First-principles data

DFT (r2SCAN) predicts that tetragonal TiRu<sub>2</sub>Sb in I4/mmm has a net moment of 0.2 μB/atom.

DFT (r2SCAN) predicts that hexagonal Pd<sub>3</sub>Ni<sub>3</sub>BAs<sub>2</sub> in P-62m has a net moment of 0.0 μB/atom.

DFT (r2SCAN) predicts that hexagonal Sn<sub>2</sub>Pd<sub>3</sub>Ba in P6mm has a net moment of 0.0 μB/atom.

r2SCAN+rVV10 predicts that PNS in Cc has a net moment of 0.0 μB/atom.

DFT (PBE) predicts that orthorhombic bismuth titanate in Fmm2 has a net moment of 0.0 μB/atom.

r2SCAN+rVV10 predicts that rhombohedral Rb<sub>3</sub>As<sub>7</sub> in R3m has a net moment of 0.0 μB/atom.

DFT (r2SCAN) predicts that LiMn2CuP2 in P4222 has a net moment of 0.0 μB/atom.

DFT (r2SCAN) gives rhombohedral RuBiNa<sub>2</sub>O<sub>6</sub> in R-3 a net moment of 0.3 μB/atom.

DFT (PBE) gives trigonal lead difluoride in P-3m1 a net moment of 0.0 μB/atom.

DFT (r2SCAN) predicts that Hf4Os5Sn in R-3m has a net moment of 0.0 μB/atom.

r2SCAN+rVV10 gives hexagonal B<sub>8</sub>Se<sub>12</sub>S<sub>3</sub>I<sub>6</sub> in P6<sub>3</sub>/m a net moment of 0.0 μB/atom.

DFT (r2SCAN) gives tetragonal TaAu<sub>2</sub>NaSe<sub>4</sub> in P-42m a net moment of 0.0 μB/atom.

DFT (r2SCAN) predicts that tetragonal PdBa<sub>4</sub>H<sub>2</sub>F<sub>6</sub> in I4/mmm has a net moment of 0.0 μB/atom.

DFT (r2SCAN) predicts that tetragonal CrBa<sub>2</sub>S<sub>3</sub> in P4/nmm has a net moment of 0.7 μB/atom.

r2SCAN+rVV10 gives B2H6 in P21/c a net moment of 0.0 μB/atom.

DFT (r2SCAN) predicts that YMn8Ga4 in I-4m2 (remark: the magnetic order is undecided) has a net moment of 0.0 μB/atom.

DFT (r2SCAN) predicts that BiAsPoS2 in P21/c has a net moment of 0.0 μB/atom.

r2SCAN+rVV10 gives tetragonal CrCaP in P4/nmm a net moment of 0.0 μB/atom.

DFT (r2SCAN) predicts that orthorhombic BeClF in Cmc2<sub>1</sub> has a net moment of 0.0 μB/atom.

DFT (r2SCAN) gives TaRh3B in Pm-3m a net moment of 0.0 μB/atom.

DFT (r2SCAN) predicts that orthorhombic NiFeAs<sub>2</sub> in Pmma has a net moment of 0.0 μB/atom.

r2SCAN+rVV10 predicts that BaO2 in Cmcm has a net moment of 0.0 μB/atom.

r2SCAN+rVV10 gives orthorhombic W<sub>3</sub>TeSe<sub>2</sub>S<sub>3</sub> in Cmc2<sub>1</sub> a net moment of 0.0 μB/atom.

DFT (r2SCAN) gives rhombohedral NbNBr in R-3m a net moment of 0.0 μB/atom.

DFT (r2SCAN) predicts that cubic ZnLiNaSi in F-43m has a net moment of 0.0 μB/atom.

DFT (r2SCAN) predicts that cubic PtUAs in F-43m has a net moment of 0.0 μB/atom.

r2SCAN+rVV10 gives cubic CuLiO<sub>2</sub> in Fd-3m a net moment of 0.5 μB/atom.

DFT (r2SCAN) gives cubic V<sub>2</sub>SrH<sub>6</sub> in Fd-3m a net moment of 0.0 μB/atom.

DFT (r2SCAN) gives cubic AlSrRbF<sub>6</sub> in F-43m a net moment of 0.0 μB/atom.

DFT (r2SCAN) gives cubic U<sub>4</sub>Li<sub>3</sub>O<sub>12</sub> in Im-3 (remark: the magnetic order is undecided) a net moment of 0.2 μB/atom.

r2SCAN+U gives tetragonal CoNi<sub>2</sub>K<sub>2</sub>F<sub>9</sub> in P4/nmm a net moment of 0.0 μB/atom.

r2SCAN+D4 gives Ti5Te6 in C2/m a net moment of 0.2 μB/atom.